Calculated properties

Within rVV10, rhombohedral nickel(II) telluride [R3m, No. 160] is found to have a calculated band gap of 0.00 eV.

Within HSE06 hybrid DFT, tetragonal Ca1 Co4 Ge4 La1 [P4/mmm, No. 123] is found to have a calculated band gap of 0.00 eV.

Within PBEsol+DMFT, a nanosheet of monoclinic Cl1 Co1 F1 [P2₁/m, No. 11] (1 layer) is found to have a calculated band gap of 5.13 eV.

The (101̄0) facet of rhombohedral Ag1 Cr1 Te2 [R3̄m, No. 166] (5.7 Å film) was studied in WC, where its calculated band gap equals 0.00 eV.

The (112̄0) facet of hexagonal Ag1 La2 Si3 [P6̄m2, No. 187] (8.4 Å film) was studied in r2SCAN+SOC, where its calculated band gap equals 0.00 eV.

Within HISS, cubic O6 Pb1 Ra2 Te1 [Fm3̄m, No. 225] is found to have a calculated band gap of 3.33 eV.

tetragonal Cd1 Cu1 In1 S4 Zn1 [I4̄, No. 82] was studied in HSE06 hybrid DFT, where its calculated band gap equals 1.81 eV.

Within HSE06 hybrid DFT, the (110) facet of tetragonal cadmium germanium nitride [I4̄2d, No. 122] (8.6 Å film) is found to have a calculated band gap of 1.95 eV.

orthorhombic Cd1 Mg1 Se3 Zn1 [Imm2, No. 44] was studied in r2SCAN meta-GGA, where its calculated band gap equals 1.89 eV.

Within DFT (PBEsol), a (100) surface slab of Au1 Ta1 W1 (about 8 Å thick) is found to have a calculated band gap of 0.00 eV.

The (001) facet of monoclinic La2 Ni3 Si2 [C2/m, No. 12] (11.9 Å film) was studied in HISS+SOC, where its calculated band gap equals 0.00 eV.

Within HISS, the (001) surface of Ca2Pd2Au3 [C2/m] (19.2 Å film) is found to have a calculated band gap of 0.00 eV.